Computed values

Formula  Symmetry  Functional  Formation energy from the elements [eV atom⁻¹]
AlPd6Sn  Amm2  DFT (PBEsol)  -0.58
In2B2N3Sb  Imm2  DFT (r2SCAN)  0.03